| Formula | System | Theory | Remark | Average F–In ICOHP of added F bonded to 3 In [eV] | Mean fluorine–indium bond order (ICOBI) for added fluorine bound to 3 In |
|---|---|---|---|---|---|
| fluorinated bixbyite In2O3(111) with 3.4 μ-F per nm², after each of 3.4 O per nm² was exchanged for 2 F | surface area of 1.78 nm² per cell | r2SCAN+rVV10 | a rebuilt layer, which a real surface needn't reach; from a provisional projection | -2.41 | 0.24 |